When a two-dimensional (2D) nanosheet of TeP$_2$O$_6$F$_2$ (#147) (2 layers) is calculated with SevenNet-l3i5+D3(BJ) (machine-learned potential), the cleavage energy is 0.3 J/m2.

When a two-dimensional (2D) nanosheet of zinc indium selenide (#156) (2 layers) is calculated with r²SCAN+D3(BJ), the cleavage energy is 0.6 J/m2.

We ran r²SCAN+D3(BJ)-ATM on a two-dimensional (2D) nanosheet of Nb$_2$Te (#129) (2 layers) and found that its cleavage energy is 0.5 J/m2.

We ran r²SCAN+D3(BJ) on a two-dimensional (2D) nanosheet of VSn$_2$PtS$_8$ (#8) (2 layers) and found that its cleavage energy is 0.3 J/m2.

We ran r²SCAN+D3(BJ) on a two-dimensional (2D) nanosheet of titanium(II) chloride (#160) (1 layer) and found that its cleavage energy is 0.3 J/m2.

We ran MACE-MPA-0+D3(BJ) (machine-learned potential) on a two-dimensional (2D) nanosheet of stibnite antimony(III) sulfide (#62) (1 layer) and found that its cleavage energy is 0.5 J/m2.

We ran HSE06+D3 on a sheet of Bi3SbS2Te4 (Pm) (1 layer) and found that its cleavage energy is 0.2 J/m2.

When a two-dimensional (2D) nanosheet of Th$_2$S$_2$SeH$_2$ (#166) (2 layers) is calculated with rVV10, the cleavage energy is 0.4 J/m2.

We ran r²SCAN+D3(BJ) on a two-dimensional (2D) nanosheet of 1T-tantalum carbosulfide (2 layers) and found that its cleavage energy is 0.5 J/m2.

We ran rVV10 on a two-dimensional (2D) nanosheet of Nb$_2$Mo$_3$S$_7$Se$_3$ (#8) (1 layer) and found that its cleavage energy is 0.5 J/m2.

We ran r²SCAN+D3(BJ) on a sheet of NbW2Mo2S10 (Cm) (2 layers) and found that its cleavage energy is 0.5 J/m2.

We ran r²SCAN+D3(BJ) on a two-dimensional (2D) nanosheet of ordered ZrS$_{0.5}$Se$_{0.5}$Te (#6) (1 layer) and found that its cleavage energy is 0.3 J/m2.

We ran r²SCAN+D3(BJ) on a two-dimensional (2D) nanosheet of hafnium disulphide (#166) (3 layers) and found that its cleavage energy is 0.3 J/m2.

We ran rVV10 on a two-dimensional (2D) nanosheet of Sb$_6$S$_4$Se$_2$Te$_3$ (#8) (1 layer) and found that its cleavage energy is 0.4 J/m2.

When a sheet of Mg2BrI3 (Pm) (2 layers) is calculated with r²SCAN+D3(BJ), the cleavage energy is 0.2 J/m2.

When a two-dimensional (2D) nanosheet of TiMoSe$_4$ (#8) (2 layers) is calculated with r²SCAN+D3(BJ), the cleavage energy is 0.5 J/m2.